Simulation summary

| formula | space group | system | experiment | theory | remark | theoretical VBM–CBM gap [eV] |
|---|---|---|---|---|---|---|
| LuO4Ta | P-4m2 | - | - | DFT-PBE | doubtful | 2.23 |
| Ga2SSe | - | 2D sheet | - | DFT-PBE | - | 2.02 |
| GeO4Si | P21 | on the lattice of SnSiO4 | - | HSE06@PBE | - | 6.08 |
| GaInO4Zn | R3m | +3.38% shear strain between [0001] and [1-100] | unstrained GaInO4Zn (R-3m): band gap = 3.5 eV (single crystal) | DFT-PBEsol | - | 1.13 |
| Ge2N8Si3Sn | C2/m | +2.4% uniaxial strain along [100] | - | HSE06@PBE | - | 2.26 |
| CSiSnZr | P3m1 | on the lattice of GeSiCSn | - | BLYP+SOC | - | 0.00 |
| Na3Nb2O9Ta | Amm2 | - | - | HSE06@PBE | - | 3.97 |
| NbO3Rb | P4mm | - | - | GW (G0W0@PBE) | - | 3.20 |
| N2ScY | P3m1 | +2% biaxial strain in the (0001) plane | - | PW91 | - | 0.00 |
| CuInO8W2 | P2 | -1% uniaxial strain along [001] | - | GW (G0W0@PBE) | - | 1.12 |
| Mg2GeSiO6 | R3 | +0.5% biaxial strain in the (0001) plane | - | DFT-PBE | - | 4.55 |
| HgMgS2 | P63mc | - | - | GW (G0W0@PBE) | - | 1.43 |
| K2Se | P63/mmc | at 0.5 GPa | - | HSE06@PBE | - | 2.54 |
| Mo3Se8W | Pmm2 | -0.75% biaxial strain in the (010) plane | - | optB88-vdW | - | 0.93 |
| Be4SSe3 | P-43m | -3% biaxial strain in the (111) plane | - | GW (G0W0@PBE) | - | 3.40 |
| Ga3O6Sc | P-3m1 | - | - | HSEsol | - | 3.69 |
| Cd6STe6Zn | Cm | - | - | revPBE | - | 0.79 |
| Ba2FN | P-3m1 | +4.5% biaxial strain in the (0001) plane | - | HSE06@PBE | - | 2.15 |
| GeO8Si3 | C2/m | on the lattice of SnSi3O8 | - | HSE06@PBE | - | 4.34 |
| MoNbSe8W2 | Pmm2 | -2% uniaxial strain along [001] | - | rev-vdW-DF2 | - | 0.00 |
| hexagonal Sb2Te | - | +1% biaxial strain in the (0001) plane | - | revPBE | - | 0.00 |
| O8ScTa2Y | P2 | +1.6% biaxial strain in the (001) plane | - | HSEsol | - | 5.70 |
| O2Sn | I41/amd | on the lattice of TiO2 | unstrained O2Sn (P42/mnm): band gap = 3.6 eV (bulk) | DFT-r2SCAN | - | 3.99 |
| In2Al2PAs3 | Pmm2 | - | - | DFT-PBEsol | - | 0.83 |
| WRe2SnTe8 | Pm | at 2 GPa | - | DFT (LDA) | - | 0.00 |
| AlGa2Li3S3Se3 | Cm | on the lattice of In3AlGa2S3Se3 | - | DFT-HSE06 | - | 2.03 |
| AlO4ScZn | R3m | -3% biaxial strain in the (0001) plane, other dimensions held | - | DFT-PBE | - | 3.47 |
| Se5Te4 | P1 | -1.5% biaxial strain in the (100) plane | - | DFT-PBEsol | doubtful: the gap is so narrow that the bands may be crossed or inverted | 0.05 |
| RbKTiCl6 | F-43m | - | - | GW (G0W0@PBEsol) | - | 4.70 |
| Pt2SSe3 | P3m1 | - | - | r2SCAN+rVV10 | - | 0.00 |
| Pb3Se2Te | I4/mmm | - | - | DFT-HSE06 | - | 0.67 |
| GaInO3 | Cm | +1.5% uniaxial strain along [010] | unstrained GaInO3 (β-Ga2O3 type, C2/m): band gap = 3.3 eV (approximate) | PBE0@PBE | - | 3.75 |